harmonic transition-state theory on optB88-vdW//rev-vdW-DF2 predicts that the splitting of an adsorbed O2 molecule into 2 O adatoms on O-precovered Ir(211), initial O coverage 9.1 nm⁻² (A = 1.09 nm²) (remark: the same calculation in rev-vdW-DF2 missed its lab check on clean surfaces' barriers; the layer has a lower arrangement that the search missed; the layer rearranges into a higher form than its reference, and a lower one may exist; the search may have missed a lower arrangement of the layer; any barrier to entering the layer is left out) has a log₁₀ of the reaction probability per gas-surface collision at 300 °C, without blocking by the layer of 0.0.
HISS gives Ti on Hf's site next to interstitial N in monoclinic HfO2 (P21/c) (net spin 1 μB at charge 0 and 0 μB at charge -1) (remark: one charge is never the lowest (negative U); the host also self-traps holes; such values missed their lab check) a vertical emission energy for radiative hole capture at charge state -1 of 1.54 eV and an E_opt (vertical), hole photoionization to the valence band from charge 0 of 4.78 eV.
r2SCAN on HSE06 geometries predicts that Hf-site Sr neighboring Hf-site Ta in ordered Hf0.5Zr0.5O2 (Pc, no. 7) (polar orthorhombic phase, Hf and Zr in alternate (001) planes, charge -2, spin 1/2, about C1 symmetry, nucleus: O with 1 Ta at 2.02 Å, 2 Zr at 2.09 to 2.19 Å and 1 Sr at 2.48 Å, 2.02 Å from the atom with the most spin) has an e²qQ/h for ¹⁷O of 1.29 MHz and an atomic spin population (Voronoi partitioning) of 0.020 electrons.
r2SCAN-D4//ωB97X-D3(BJ) predicts that the reactant complex of the gas-phase reaction MoO2(acac)2 + C6H5OH → MoO(OC6H5)(acac)2(OH) (singlet; second reactant: a molecular model of a phenolic hydroxyl; surface modeled: an oxidised carbon mask, or a resist; acac: acetylacetonate) (remark: not checked against measurements) has an enthalpy relative to the separated reactants at 298 K of -54.2 kJ mol⁻¹.
r2SCAN+rVV10 gives a single Co adatom on Au(111) under 3% of biaxial compression a shortest distance to an Au atom at the most stable adsorption site of 2.52 Å, an adsorption height at the most stable site, measured from the clean surface's topmost atom of 1.86 Å, a Bader charge in the most favourable adsorption site of 0.52 e, an absolute value of the Hirshfeld-projected spin moment on the adatom, most stable site of 2.19 Bohr magnetons and an energy in the hcp hollow less that in the fcc hollow of 0.013 eV.
r2SCAN predicts that an H atom (of a hydroxyl; nearest O at 0.971 and 2.04 Å; its O has Ga at 1.91 Å (which has 5 O), Zn at 2.07 Å (5 O)) at interstitial H (charge +1; as a hydroxyl; nearest metals Ga at 2.3 Å, Ga at 2.4 Å, Zn at 2.5 Å, Zn at 2.9 Å and Ga at 3.1 Å) in amorphous In-Ga-Zn oxide (In:Ga:Zn = 1:3:2) (remark: such values missed their lab check, which had only other elements; a learned potential made the glass; includes a lasting rearrangement of the glass) has a nuclear quadrupole coupling constant C_Q of ²H of 0.276 MHz and an electric field gradient asymmetry parameter of 0.08.
r2SCAN+rVV10 gives the reaction O-H* + Zr(MeCp)2Me(OMe) → O-Zr(MeCp)2(OMe)* + CH4 (first ligand exchange) on hydroxylated monoclinic ZrO2(-111) surface bearing 4.5 bridging OH per nm² (simulation cell of area 1.33 nm²) a product bond length r(Zr–O) for the newly formed bond of 1.91 Å.
DD-r2SCAN predicts that Al-site Ga neighboring a H interstitial in alpha-Al2O3 (net spin moment: 1 μB for charge -2, 0 μB for charge -3, metastable defect configuration for charge -3) (remark: the pair isn't bound at some charges; such values missed their lab check) has an emission linewidth at 0 K for hole capture by the -3 charge state of 0.79 eV.
r2SCAN+rVV10 gives the reaction Sn(Me2amd)2* + 2 F* → Sn vacancy + SnF2(Me2amd)2(g) (Me2amd = N,N'-dimethylacetamidinate) at a top Sn atom (originally bonded to 6 F) on (001) surface of SnF4 (cell area 1.65 nm²) (remark: not checked against measurements) an energy change on desorption of the etch product of 4.74 eV.
rev-vdW-DF2 gives an ordered monolayer of the phosphonic acid C4H11O3P (R-PO(OH)2 → RPO3H* + ½ H2, R = butyl) on bare Rh(111) (remark: this kind of calculation missed its lab check) a packing density with the lowest energy per molecule among 3.22, 4.02 and 4.6 of 3.22 molecules/nm².
LAK on r2SCAN geometries gives an O atom (bonded to 3 Ga; 2.64 Å from the defect) at an O vacancy (charge +2; the missing O was bonded to 2 Ga; nearest metals Ga at 2.2 Å, Ga at 2.7 Å, Ga at 2.9 Å, In at 3.4 Å and In at 3.5 Å) in amorphous In-Ga oxide (In:Ga = 1:2) (remark: such values missed their lab check; a learned potential made the glass) a ¹⁷O C_Q of 4.81 MHz.
r2SCAN + Landauer transport gives the fcc Cu Σ13 (510)[001] symmetric tilt GB with H at the boundary (interstitial solute, areal density 3.07 nm⁻²) (remark: this method missed its lab check on pure metals' clean boundaries; may not be converged) a change in specific resistance relative to the clean grain boundary of 0.080 fΩ m², a Sharvin-corrected specific resistance of 0.192 fΩ m², a mean electron reflection probability of 17.8 % and a ballistic Landauer conductance per unit area of 0.9281 ×10¹⁵ S/m².
r2SCAN+rVV10 gives V single atom + 21.8° 5/7 tilt GB (N-N bonds) in free-standing h-BN monolayer (as adsorbed, bottom-side approach) a Bader charge of V of 0.27 e, a Hirshfeld spin moment of V of 4.42 Bohr magnetons, a net spin magnetization of 5 Bohr magnetons, a shortest vanadium–nitrogen distance of 2.22 Å and a shortest vanadium–boron distance of 2.44 Å.
PBEsol ΔSCF on r2SCAN+rVV10 geometries gives a C atom (bonded to 3 H and C) of intact adsorbed HNEtMe on bare TiN(100) (coverage 0.86 per nm²) (remark: its lab check passed, but had no case like this; the hole is probably overscreened in this small cell) a C 1s core-level binding energy (CLBE, Fermi-level reference, aligned to one measured peak) of 286.24 eV.
r2SCAN+rVV10//rev-vdW-DF2 gives the CCO* → C2* + O* step on the (001) face of Al/Cu-terminated η2-CuAl, indexed with b < c < a (remark: not checked against measurements) a Δ_rE for separately adsorbed species of -0.41 eV.
rev-vdW-DF2 gives H adatom on the Si-terminated (011) facet of PtSi, with lattice parameters b < a < c and 5.1 CH3 per nm² preadsorbed (A = 1.58 nm²) a shortest H-Pt distance (adsorbate H, surface Pt) of 1.63 Å.